Relaxed structures from a DFT study of an ordered monolayer of the carboxylic acid C7H6O2 (R-COOH → RCOO* + ½ H2, R = phenyl) on bare β-Mo2N(001); 3.69 molecules per nm², 2 per cell

They can include metastable forms, forms that only their symmetry keeps from distorting, and reference structures, such as a clean host or a free molecule. Many lattices were held, and may come from another functional. Learned potentials proposed many of the starting structures, and made any amorphous part.

A slab (14 C, 10 H, 24 Mo, 12 N and 4 O atoms), relaxed in rev-vdW-DF2 with the first 18 atoms held:
64
Lattice="-3.0036 9.0108 0 -6.0072 0 0 0 0 30" pbc="T T F"
Mo -3.004 0 1
Mo -6.007 3.004 1
Mo -3.004 6.007 1
N -1.502 1.502 1.111
N -4.505 4.505 1.111
N -7.509 7.509 1.111
Mo 0 0 1.221
Mo -3.004 3.004 1.221
Mo -6.007 6.007 1.221
Mo -4.505 1.502 2.975
Mo -1.502 4.505 2.975
Mo -4.505 7.509 2.975
N -3.004 0 3.085
N -6.007 3.004 3.085
N -3.004 6.007 3.085
Mo -1.502 1.502 3.196
Mo -4.505 4.505 3.196
Mo -7.509 7.509 3.196
N -4.502 1.507 5.043
N -1.502 4.498 5.044
Mo -3.013 2.995 5.12
N -4.51 7.511 5.082
Mo -5.994 0.022 5.176
Mo -6.026 5.983 5.179
Mo -3.024 0.005 5.316
Mo -6.019 3.007 5.326
Mo -3.008 6.001 5.316
Mo -1.465 1.534 7.036
Mo -4.447 4.522 7.019
Mo -7.487 7.522 6.97
Mo -4.621 1.479 7.139
Mo -1.548 4.58 7.127
Mo -4.558 7.51 7.065
N -3.012 2.953 7.199
N -6.015 6.01 7.332
N -3.029 8.918 7.306
O -1.198 1.699 9.117
O -4.197 4.663 9.11
O -4.933 1.633 9.196
O -1.929 4.8 9.167
C -3.084 4.8 9.733
C -6.092 1.643 9.754
C -6.147 1.597 11.232
C -3.133 5.053 11.191
H -7.147 5.876 11.247
H -2.159 2.348 11.318
H -4.138 0.832 11.428
H -5.142 4.295 11.41
C -2.03 5.638 11.833
C -1.303 2.004 11.902
C -4.29 4.746 11.923
C -5.036 1.148 11.964
C -2.092 5.923 13.195
C -1.345 1.988 13.295
C -4.333 5.004 13.292
C -5.097 1.102 13.355
H -7.25 6.403 13.687
H -2.241 2.339 13.812
H -4.239 0.733 13.922
H -5.226 4.739 13.862
C -3.239 5.601 13.928
C -6.249 1.529 14.022
H -3.283 5.82 14.997
H -6.287 1.504 15.114

A slab (14 C, 10 H, 24 Mo, 12 N and 4 O atoms), relaxed in rev-vdW-DF2 with the first 18 atoms held:
64
Lattice="-3.0036 9.0108 0 -6.0072 0 0 0 0 30" pbc="T T F"
Mo -3.004 0 1
Mo -6.007 3.004 1
Mo -3.004 6.007 1
N -1.502 1.502 1.111
N -4.505 4.505 1.111
N -7.509 7.509 1.111
Mo 0 0 1.221
Mo -3.004 3.004 1.221
Mo -6.007 6.007 1.221
Mo -4.505 1.502 2.975
Mo -1.502 4.505 2.975
Mo -4.505 7.509 2.975
N -3.004 0 3.085
N -6.007 3.004 3.085
N -3.004 6.007 3.085
Mo -1.502 1.502 3.196
Mo -4.505 4.505 3.196
Mo -7.509 7.509 3.196
N -1.502 4.5 5.044
N -4.508 1.512 5.05
Mo -3.014 3.008 5.1
N -4.504 7.511 5.081
Mo -5.976 0.013 5.195
Mo -6.03 5.979 5.183
Mo -3.012 0.001 5.322
Mo -6.013 2.999 5.325
Mo -3.013 5.993 5.312
Mo -1.506 1.516 6.961
Mo -4.441 4.523 7.028
Mo -7.477 7.549 7.031
Mo -4.56 1.415 7.139
Mo -1.515 4.539 7.131
Mo -4.524 7.495 7.061
N -3.01 2.956 7.179
N -6.001 5.995 7.312
N -3.086 8.979 7.339
O -4.16 4.662 9.122
O -7.154 7.837 9.108
O -4.192 1.1 9.181
O -1.885 4.66 9.183
C -3.038 4.668 9.747
C -6.947 8.956 9.698
H -5.289 7.032 10.58
C -6.235 8.933 10.994
C -3.077 4.725 11.227
H -5.117 4.035 11.345
C -5.357 7.874 11.275
H -7.066 5.461 11.386
H -3.997 1.831 11.629
C -3.318 1.013 11.869
C -4.243 4.358 11.917
C -1.947 5.153 11.941
C -4.55 7.93 12.412
H -3.839 7.128 12.612
C -2.535 1.047 13.02
C -1.638 0.007 13.284
C -4.264 4.388 13.311
C -1.986 5.215 13.333
H -2.61 1.899 13.699
H -5.163 4.072 13.845
H -7.123 5.585 13.882
C -3.138 4.82 14.021
H -1 0.046 14.171
H -3.163 4.857 15.112

A slab (14 C, 10 H, 24 Mo, 12 N and 4 O atoms), relaxed in rev-vdW-DF2 with the first 18 atoms held:
64
Lattice="-3.0036 9.0108 0 -6.0072 0 0 0 0 30" pbc="T T F"
Mo -3.004 0 1
Mo -6.007 3.004 1
Mo -3.004 6.007 1
N -1.502 1.502 1.111
N -4.505 4.505 1.111
N -7.509 7.509 1.111
Mo 0 0 1.221
Mo -3.004 3.004 1.221
Mo -6.007 6.007 1.221
Mo -4.505 1.502 2.975
Mo -1.502 4.505 2.975
Mo -4.505 7.509 2.975
N -3.004 0 3.085
N -6.007 3.004 3.085
N -3.004 6.007 3.085
Mo -1.502 1.502 3.196
Mo -4.505 4.505 3.196
Mo -7.509 7.509 3.196
N -4.502 1.505 5.042
N -1.502 4.496 5.045
Mo -3.014 2.995 5.125
N -4.51 7.509 5.082
Mo -5.995 0.02 5.176
Mo -6.026 5.982 5.18
Mo -3.023 0.006 5.317
Mo -6.018 3.007 5.327
Mo -3.006 6.003 5.316
Mo -1.464 1.534 7.038
Mo -4.449 4.522 7.021
Mo -7.488 7.52 6.971
Mo -4.618 1.484 7.139
Mo -1.549 4.582 7.128
Mo -4.557 7.515 7.065
N -3.01 2.955 7.203
N -6.013 6.012 7.331
N -3.026 8.92 7.306
O -1.196 1.704 9.117
O -4.198 4.668 9.112
O -4.931 1.638 9.196
O -1.93 4.808 9.167
C -3.085 4.817 9.733
C -6.09 1.659 9.755
C -6.143 1.648 11.234
C -3.134 5.102 11.185
H -7.144 5.918 11.222
H -2.152 2.408 11.301
H -4.136 0.882 11.447
H -5.145 4.353 11.423
C -2.03 5.701 11.813
C -1.297 2.078 11.894
C -4.293 4.817 11.924
C -5.032 1.216 11.976
C -2.094 6.027 13.165
C -1.336 2.103 13.287
C -4.337 5.117 13.285
C -5.091 1.209 13.368
H -7.251 6.519 13.644
H -2.229 2.474 13.795
H -4.233 0.855 13.944
H -5.232 4.871 13.862
C -3.243 5.73 13.904
C -6.24 1.661 14.025
H -3.288 5.982 14.967
H -6.276 1.669 15.117

A slab (14 C, 10 H, 24 Mo, 12 N and 4 O atoms), relaxed in rev-vdW-DF2 with the first 18 atoms held:
64
Lattice="-3.0036 9.0108 0 -6.0072 0 0 0 0 30" pbc="T T F"
Mo -3.004 0 1
Mo -6.007 3.004 1
Mo -3.004 6.007 1
N -1.502 1.502 1.111
N -4.505 4.505 1.111
N -7.509 7.509 1.111
Mo 0 0 1.221
Mo -3.004 3.004 1.221
Mo -6.007 6.007 1.221
Mo -4.505 1.502 2.975
Mo -1.502 4.505 2.975
Mo -4.505 7.509 2.975
N -3.004 0 3.085
N -6.007 3.004 3.085
N -3.004 6.007 3.085
Mo -1.502 1.502 3.196
Mo -4.505 4.505 3.196
Mo -7.509 7.509 3.196
N -4.505 1.483 5.047
N -7.5 4.487 5.017
Mo -2.998 2.996 5.124
Mo -6.029 5.996 5.114
N -4.522 7.507 5.084
Mo -3.007 8.996 5.225
Mo -3.002 0.016 5.305
Mo -6.05 2.966 5.309
Mo -2.981 6.011 5.271
Mo -1.486 1.519 7.043
Mo -4.432 4.582 6.998
Mo -4.593 1.565 7.12
Mo -1.642 4.571 7.122
Mo -7.535 7.487 7.097
Mo -4.395 7.459 7.103
N -3.022 2.967 7.214
N -6.004 5.997 7.18
N -5.995 0.012 7.332
O -3.847 5.991 8.634
C -2.466 5.944 8.838
O -1.228 1.839 9.123
O -4.991 2.165 9.081
O -1.947 4.732 9.118
C -6.145 2.271 9.642
C -7.901 7.053 9.66
H -5.941 6.124 9.764
H -3.756 8.152 9.878
C -6.573 6.93 10.137
C -2.728 8.043 10.227
H -4.196 3.761 10.748
C -6.207 2.989 10.932
C -6.113 7.764 11.155
H -2.237 2.405 11.32
C -8.276 8.835 11.271
C -5.099 3.736 11.364
H -5.097 7.635 11.534
H -5.946 0.541 11.742
C -1.379 2.971 11.692
C -6.961 8.708 11.733
C -5.181 4.468 12.547
H -3.606 0.325 12.556
C -1.442 3.682 12.887
H -4.331 5.077 12.866
C -6.351 4.438 13.312
H -2.355 3.659 13.485
H -6.41 5.011 14.241
